First-principles data

transition-state theory on optB88-vdW//r²SCAN+rVV10 (no better than guessing on published processes) gives the initial uptake of tetrakis(dimethylamido)hafnium after the inhibitor trimethoxy(phenyl)silane (100 Pa; a layer with a one-molecule gap in each cell wherever it stays) on W(110) (clean) vs. a-HfO$_2$ (6.7 OH nm⁻²) (precursor at 10 Pa) (remark: r2SCAN+rVV10 missed its lab check on sticking probabilities; first steps on ideal surfaces, not a film's selectivity; one patch of a glass that a learned potential made; the limits are for a further step that takes 1 s or no time; this approach missed its lab check on selectivity; uptake on HfO2 is rough; uptake on W(110) may be too high) a lower bound on the uptake rate on W(110) relative to that on HfO$_2$ at 150 °C, as log10 of 4.2 and an upper estimate of log10 of the uptake rate on W(110) relative to HfO$_2$ at 150 °C of 5.5.